Calculated properties

r²SCAN gives monoclinic Hf2TiNi3PdAs4 (#6) a N_5d(E_F) of Hf in states/(eV·Hf atom) of 0.26, a N_3d(E_F) of Ti in states/(eV·Ti atom) of 0.42, a N_3d(E_F) of Ni in states/(eV·Ni atom) of 0.17, a N_4d(E_F) of Pd in states/(eV·Pd atom) of 0.063, a N_4s(E_F) of As in states/(eV·As atom) of 0.005 and a N_4p(E_F) of As in states/(eV·As atom) of 0.058.

r²SCAN predicts that monoclinic La8Zn2Ge (#12) has a N_5d(E_F) of La in states/(eV·La atom) of 1.01, a N_4f(E_F) of La in states/(eV·La atom) of 0.12, a N_3d(E_F) of Zn in states/(eV·Zn atom) of 0.017, a N_4s(E_F) of Ge in states/(eV·Ge atom) of 0.034 and a N_4p(E_F) of Ge in states/(eV·Ge atom) of 0.27.

r²SCAN predicts that hexagonal TaZn2 (#194) has a N_5d(E_F) of Ta in states/(eV·Ta atom) of 0.76 and a N_3d(E_F) of Zn in states/(eV·Zn atom) of 0.013.

r²SCAN gives cubic Fe21Al2B6 (#225) a N_3d(E_F) of Fe in states/(eV·Fe atom) of 0.62, a N_3p(E_F) of Al in states/(eV·Al atom) of 0.30 and a N_2p(E_F) of B in states/(eV·B atom) of 0.28.

r²SCAN predicts that YMg2Si2 (I4/mmm) has a N_4d(E_F) of Y in states/(eV·Y atom) of 0.76 and a N_3p(E_F) of Si in states/(eV·Si atom) of 0.32.

r²SCAN gives tetragonal MgFe2Rh3 (#123) a N_3d(E_F) of Fe in states/(eV·Fe atom) of 0.057 and a N_4d(E_F) of Rh in states/(eV·Rh atom) of 0.089.

r²SCAN predicts that hexagonal Zr6Sn2Si (#189) has a N_4d(E_F) of Zr in states/(eV·Zr atom) of 0.49, a N_5s(E_F) of Sn in states/(eV·Sn atom) of 0.004, a N_5p(E_F) of Sn in states/(eV·Sn atom) of 0.10 and a N_3p(E_F) of Si in states/(eV·Si atom) of 0.024.

r²SCAN gives orthorhombic CaZn10In (#47) a N_3d(E_F) of Ca in states/(eV·Ca atom) of 0.63, a N_3d(E_F) of Zn in states/(eV·Zn atom) of 0.007, a N_5s(E_F) of In in states/(eV·In atom) of 0.13 and a N_5p(E_F) of In in states/(eV·In atom) of 0.33.